Within PET-MAD-S 1.6 (machine-learned potential), Sr2Hf3S8 in C2/m is found to have a volume of 25.5 Å³ per atom.
MnNiPdO₆ in P312 was studied in r2SCAN+rVV10, where its volume equals 10.5 Å³ per atom.
LiHfPtTl in F4̄3m was studied in DFT-r2SCAN, where its volume equals 17.2 Å³ per atom.
Sc₆Sn₂C in P3̄m1 was studied in DFT-PBEsol, where its volume equals 20.0 Å³ per atom.
Within DFT-HSE06, CuInSn in Ima2 is found to have a volume of 20.3 Å³ per atom.
LaTlOSe2 in Aem2 was studied in DFT-r2SCAN, where its volume equals 23.8 Å³ per atom.
TiNb₅N₃ in Cm was studied in DFT-r2SCAN, where its volume equals 13.2 Å³ per atom.
Within HSEsol, Rb₃O₄F in I4/mmm is found to have a volume of 19.4 Å³ per atom.
Within vdW-DF2, CsBaCO₃F in P6̄m2 is found to have a volume of 20.9 Å³ per atom.
AsSeCl in P3m1 (+1.5% biaxial strain in the (0001) plane) was studied in r2SCAN+D4, where its volume equals 24.6 Å³ per atom.
InB₄P₂Sb₃ in R3m (at 4 GPa) was studied in DFT-PBEsol, where its volume equals 17.1 Å³ per atom.
Ga₃AlN₃Sb in Cm was studied in DFT-PBEsol, where its volume equals 14.4 Å³ per atom.
B2 PdIn was studied in DFT-PBEsol, where its volume equals 17.1 Å³ per atom.
Within DFT-HSE06, Ti₃ZnN₂ in P6₃/mmc is found to have a volume of 11.8 Å³ per atom.
Ti₂MoPd in P4/mmm was studied in vdW-DF3-opt1, where its volume equals 15.3 Å³ per atom.
Sc2CS in R3m (-1% biaxial strain in the (0001) plane) was studied in SevenNet-0 (machine-learned potential), where its volume equals 15.0 Å³ per atom.
NiGe₂ in Fm3̄m was studied in DFT (LDA), where its volume equals 14.7 Å³ per atom.
Au₂Cu₃ in I4/mmm (at 3 GPa) was studied in DFT (LDA), where its volume equals 13.0 Å³ per atom.
RbBaSrO₆I in R3 was studied in r2SCAN+D3(BJ) (remark: doubtful), where its volume equals 18.1 Å³ per atom.
NbPtAl₂ in P4/mmm (+1.5% uniaxial strain along [001]) was studied in DFT-HSE06, where its volume equals 15.5 Å³ per atom.
Within PBEsol+D3(BJ), SrBaNH in R3m is found to have a volume of 20.2 Å³ per atom.
FrLuTe₂ in P6₃/mmc was studied in optB86b-vdW, where its volume equals 38.1 Å³ per atom.
ordered Ge₀.₄Si₀.₆ in R3m was studied in HSEsol, where its volume equals 20.7 Å³ per atom.
Ta₂VCN₂ in Pm was studied in HSE03+SOC, where its volume equals 10.7 Å³ per atom.